crystal & symmetry & functional & relative energy vs. the Cm ordering with 71% heteroatomic pairs [meV atom⁻¹] \\
\hline
AgHgInTe$_3$ & Cc & GGA-PBEsol & -1.194 \\